model SiOCH: methylated a-SiO<sub>2</sub>, 2.8 Si-CH<sub>3</sub> nm⁻², 1.4 OH nm⁻², reaction O-H* + RuCp2 → O-Ru(C5H5)* + CpH (RuCp2 = bis(cyclopentadienyl)ruthenium) at a full inhibitor layer of bis(dimethylamino)dimethylsilane (bound by SiMe2(NMe2)2 + H* → SiC4H12N* + C2H7N; 0.7 per nm²), 1.45 nm² cell, gas at 10 Pa by transition-state theory on ωB97M-V//r2SCAN+rVV10 (remark: not checked against measurements; one patch of a glass that a learned potential made; the slab may have a lower form; with estimated vibrations) -> log10(net TOF / s⁻¹) at 150 °C, without competing reactions -26.1, log10(net TOF / s⁻¹) at 250 °C, without competing reactions -20.9, log10(net TOF / s⁻¹) at 350 °C, without competing reactions -17.5
bare Cu(111), reaction CoCp2 → C10H9Co* + H* (by C-H scission; CoCp2 = bis(cyclopentadienyl)cobalt) at a full inhibitor layer of acetylacetone (enol) (bound by Hacac → C5H7O2* + ½ H2; 2.7 per nm²), 1.48 nm² cell, gas at 10 Pa by transition-state theory on r2SCAN+rVV10 (remark: not checked against measurements; assumes that the H is carried off; the inhibitors move aside, over an unknown barrier; with estimated vibrations) -> log10(net TOF / s⁻¹) at 150 °C, without competing reactions -11.3, log10(net TOF / s⁻¹) at 250 °C, without competing reactions -9.4, log10(net TOF / s⁻¹) at 350 °C, without competing reactions -8.0
pristine Ru(0001), reaction Al(iBu)3 → C12H26Al* + H* (by C-H scission; Al(iBu)3 = triisobutylaluminium), 1.57 nm² cell, gas at 10 Pa by transition-state theory on r2SCAN+rVV10 (remark: this method missed its lab check on sticking probabilities; a lower path may exist; with estimated vibrations) -> log10(net TOF / s⁻¹) at 150 °C, without competing reactions 4.3, log10(net TOF / s⁻¹) at 250 °C, without competing reactions 4.2, log10(net TOF / s⁻¹) at 350 °C, without competing reactions 4.2, log10(net TOF / s⁻¹) at 450 °C, without competing reactions 4.1
bare Mo(110), reaction Hf(NMe2)4 → C8H23HfN4* + H* (by C-H scission; Hf(NMe2)4 = tetrakis(dimethylamido)hafnium) at a full inhibitor layer of (dimethylamino)trimethylsilane (bound by SiMe3(NMe2) → SiC5H14N* + ½ H2; 2.0 per nm²), 1.54 nm² cell, gas at 10 Pa by transition-state theory on r2SCAN+rVV10 (remark: not checked against measurements; an unconfirmed saddle; assumes that the H is carried off; the inhibitors move aside, over an unknown barrier; with estimated vibrations) -> log10(net TOF / s⁻¹) at 150 °C, without competing reactions -9.8, log10(net TOF / s⁻¹) at 250 °C, without competing reactions -9.1, log10(net TOF / s⁻¹) at 350 °C, without competing reactions -8.6
bare TiN(100) surface, reaction [C2H2N3]* + Ru(tmm)(CO)3 → [C2H2N3]Ru(tmm)(CO)2* + CO (Ru(tmm)(CO)3 = tricarbonyl(trimethylenemethane)ruthenium) at a full inhibitor layer of 1,2,4-triazole (bound by triazole → C2H2N3* + ½ H2; 5.6 per nm²), 1.78 nm² cell, gas at 10 Pa by transition-state theory on rev-vdW-DF2//r2SCAN+rVV10 (remark: not checked against measurements; its electronic state is in doubt; with estimated vibrations) -> log10(net TOF / s⁻¹) at 150 °C, without competing reactions -10.7, log10(net TOF / s⁻¹) at 250 °C, without competing reactions -9.1, log10(net TOF / s⁻¹) at 350 °C, without competing reactions -8.0
H-capped silicon (100)-(2×1) surface, one H on each atom of the dimers, reaction Si-H* + Si3H8 → Si-SiH3* + SiH3(SiH3), 1.18 nm² cell, gas at 10 Pa by transition-state theory on optB88-vdW//r2SCAN+rVV10 (remark: r2SCAN+rVV10 missed its lab check on sticking probabilities) -> log10(net TOF / s⁻¹) at 150 °C, without competing reactions -20.6, log10(net TOF / s⁻¹) at 250 °C, without competing reactions -16.7, log10(net TOF / s⁻¹) at 350 °C, without competing reactions -14.0, log10(net TOF / s⁻¹) at 450 °C, without competing reactions -12.1
non-crystalline Si<sub>3</sub>N<sub>4</sub> with 4.3 surface NH<sub>2</sub> and 4.3 surface NH per square nanometer, reaction N-H* + HfCl4 → N-HfCl3* + HCl at a full inhibitor layer of 1,2-ethanedithiol (bound by ethanedithiol + NH2* → C2H5S2* + NH3; 3.4 per nm²), less one molecule per cell,, 1.16 nm² cell, gas at 10 Pa by transition-state theory on r2SCAN+rVV10 (remark: not checked against measurements; a lower path may exist; an unconfirmed saddle; its edge-sharing tetrahedra may be unusually reactive; one patch of a glass that a learned potential made; other bonds change too; the reference layer relaxed to a lower form; the slab has a lower form; with estimated vibrations) -> log10(net TOF / s⁻¹) at 150 °C, without competing reactions -6.8, log10(net TOF / s⁻¹) at 250 °C, without competing reactions -5.3, log10(net TOF / s⁻¹) at 350 °C, without competing reactions -4.7
pristine W(110), reaction MoCl5 → MoCl4* + Cl* at a full inhibitor layer of pentanenitrile (bound by BuCN → C5H8N* + ½ H2; 2.7 per nm²), less one molecule per cell,, 1.48 nm² cell, gas at 10 Pa by transition-state theory on rev-vdW-DF2//r2SCAN+rVV10 (remark: not checked against measurements; from a constrained structure, not a true saddle; its electronic state is in doubt; other bonds change too; with estimated vibrations) -> log10(net TOF / s⁻¹) at 250 °C, without competing reactions 4.1, log10(net TOF / s⁻¹) at 400 °C, without competing reactions 4.1, log10(net TOF / s⁻¹) at 550 °C, without competing reactions 4.0
pristine Pt(111), reaction HfCpCl3 → C5H4Cl3Hf* + H* (by C-H scission; HfCpCl3 = trichloro(cyclopentadienyl)hafnium), 1.07 nm² cell, gas at 10 Pa by transition-state theory on optB88-vdW//r2SCAN+rVV10 (remark: r2SCAN+rVV10 missed its lab check on sticking probabilities; assumes that the H is carried off; its electronic state is in doubt; with estimated vibrations) -> log10(net TOF / s⁻¹) at 150 °C, without competing reactions 3.8, log10(net TOF / s⁻¹) at 250 °C, without competing reactions 4.0, log10(net TOF / s⁻¹) at 350 °C, without competing reactions 3.6, log10(net TOF / s⁻¹) at 450 °C, without competing reactions 3.0
amorphous Ta<sub>2</sub>O<sub>5</sub> film surface with an areal OH density of 4.7/nm², reaction [C5H7O2]* + Hf(NMe2)4 → NMe2* + [C5H7O2]Hf(NMe2)3* (Hf(NMe2)4 = tetrakis(dimethylamido)hafnium) at a full inhibitor layer of acetylacetone (enol) (bound by Hacac + OH* → C5H7O2* + H2O; 3.1 per nm²), less one molecule per cell,, 1.27 nm² cell, gas at 10 Pa by transition-state theory on rev-vdW-DF2//r2SCAN+rVV10 (remark: not checked against measurements; from a constrained structure, not a true saddle; one patch of a glass that a learned potential made; other bonds change too; the product can fall back, so it assumes a further step that takes 1 s; the slab has a lower form; with estimated vibrations) -> log10(net TOF / s⁻¹) at 150 °C, without competing reactions -3.1, log10(net TOF / s⁻¹) at 250 °C, without competing reactions -5.9, log10(net TOF / s⁻¹) at 350 °C, without competing reactions -8.1
amorphous HfO<sub>2</sub> film surface with an areal OH density of 6.7/nm², reaction O-H* + Hf(NMe2)4 → O-Hf(NMe2)3* + HNMe2 (Hf(NMe2)4 = tetrakis(dimethylamido)hafnium) at a full inhibitor layer of bis(dimethylamino)dimethylsilane (bound by SiMe2(NMe2)2 + H* → SiC4H12N* + C2H7N; 1.7 per nm²), 1.19 nm² cell, gas at 10 Pa by transition-state theory on rev-vdW-DF2//r2SCAN+rVV10 (remark: not checked against measurements; from a constrained structure, not a true saddle; includes a rearrangement of the surface; one patch of a glass that a learned potential made; the top may be a constrained point on the way into the layer; with estimated vibrations) -> log10(net TOF / s⁻¹) at 150 °C, without competing reactions -16.3, log10(net TOF / s⁻¹) at 250 °C, without competing reactions -14.6, log10(net TOF / s⁻¹) at 350 °C, without competing reactions -13.5
Cu2O(100) with 5.6 bridging OH per nm² (a model of copper's native oxide), reaction O-H* + hexyne → O-(hexyne·H)* (hexyne = 3-hexyne), 1.43 nm² cell, gas at 10 Pa by transition-state theory on HSE06-D3(BJ)//r2SCAN+rVV10 (remark: r2SCAN+rVV10 missed its lab check on sticking probabilities; a lower path may exist) -> log10(net TOF / s⁻¹) at 150 °C, without competing reactions -15.2, log10(net TOF / s⁻¹) at 250 °C, without competing reactions -12.5, log10(net TOF / s⁻¹) at 350 °C, without competing reactions -10.7, log10(net TOF / s⁻¹) at 450 °C, without competing reactions -9.4
amorphous Al2O3 with 7.2 OH per nm², reaction [C5H7O2]* + Mo(MeCp)(CO)2(NO) → [C5H7O2]Mo(MeCp)(CO)(NO)* + CO (Mo(MeCp)(CO)2(NO) = dicarbonyl(methylcyclopentadienyl)(nitrosyl)molybdenum) at a full inhibitor layer of acetylacetone (enol) (bound by Hacac + OH* → C5H7O2* + H2O; 3.6 per nm²), less one molecule per cell,, 1.11 nm² cell, gas at 10 Pa by transition-state theory on optB88-vdW//r2SCAN+rVV10 (remark: not checked against measurements; an unconfirmed saddle; one patch of a glass that a learned potential made; the slab has a lower form; with estimated vibrations) -> log10(net TOF / s⁻¹) at 150 °C, without competing reactions -22.8, log10(net TOF / s⁻¹) at 250 °C, without competing reactions -19.0, log10(net TOF / s⁻¹) at 350 °C, without competing reactions -16.4
amorphous MoO<sub>3</sub> surface bearing 4.1 OH groups per square nanometer, a model of the native oxide on Mo metal, reaction MoF6 → MoF5* + F* (with one of the surface's OH pulled off it and onto the Mo, so that the unit has no bond to the surface), 1.46 nm² cell, gas at 10 Pa by transition-state theory on HSE06-D3(BJ)//r2SCAN+rVV10 (remark: r2SCAN+rVV10 missed its lab check on sticking probabilities; a product has no bond to the surface, and might desorb; from a constrained structure, not a true saddle; one patch of a glass that a learned potential made; the product can fall back, so it assumes a further step that takes 1 s; with estimated vibrations) -> log10(net TOF / s⁻¹) at 150 °C, without competing reactions -5.7, log10(net TOF / s⁻¹) at 250 °C, without competing reactions -7.0, log10(net TOF / s⁻¹) at 350 °C, without competing reactions -7.8, log10(net TOF / s⁻¹) at 450 °C, without competing reactions -8.4
clean C54-TiSi<sub>2</sub>(001) surface, reaction HfCl4 → HfCl3* + Cl* at a full inhibitor layer of (dimethylamino)trimethylsilane (bound by SiMe3(NMe2) → SiC3H9* + C2H6N*; 1.3 per nm²), 1.57 nm² cell, gas at 10 Pa by transition-state theory on r2SCAN+rVV10 (remark: not checked against measurements; from a constrained structure, not a true saddle; the inhibitors move aside, over an unknown barrier; the slab has a lower form; the top may be a constrained point on the way into the layer; with estimated vibrations) -> log10(net TOF / s⁻¹) at 150 °C, without competing reactions 3.4, log10(net TOF / s⁻¹) at 250 °C, without competing reactions 2.7, log10(net TOF / s⁻¹) at 350 °C, without competing reactions 2.2
amorphous TiO<sub>2</sub> film surface with an areal OH density of 4.1/nm², reaction C4H9S* + H* → BuSH at a full inhibitor layer of butanethiol (bound by BuSH + OH* → C4H9S* + H2O; 2.7 per nm²), 1.46 nm² cell by transition-state theory on r2SCAN+rVV10 (remark: this method missed its lab check on layers' densities and losses; a higher saddle may lie on the way; one patch of a glass that a learned potential made; the loss may only thin the layer; the reference surface relaxed to a lower form) -> log10(net TOF / s⁻¹) at 150 °C, without competing reactions 3.9, log10(net TOF / s⁻¹) at 250 °C, without competing reactions 5.6, log10(net TOF / s⁻¹) at 350 °C, without competing reactions 6.7, log10(net TOF / s⁻¹) at 450 °C, without competing reactions 7.6